First-principles data

AM05 run on Ge3MoSiV (space group Cm) (remark: doubtful: it includes the strain energy of another functional's geometry) finished: enthalpy of mixing ΔH_mix from the Cmme end members VMoGe4 and VMoSi4 = 18.54 meV atom⁻¹